Calculated properties

O at the S position (O(S)) in Zn4SSe2Te (R3m) (1 in every 4 substituted) was studied in r2SCAN+D3(BJ), where its computed gap between filled and empty levels equals 0.084 eV.
Within r2SCAN+SOC, a neutral H interstitial in Sr8ZnBi5 (I-4) (28-atom cell) is found to have a density of states within about 0.4 eV of the Fermi level of 0.334 states/eV per atom.